Within HSE06+D3, GeCl$_2$Br$_2$ (C2/c) (pressure: 4.5 GPa) is found to have a computed smallest direct gap of 4.527 eV. NaGaTe₂ (P4̄m2) (under biaxial strain of -1% in the (001) plane) was studied in PBE0, where its computed smallest direct gap equals 1.898 eV and its median energy of the optical transitions equals 6.003 eV.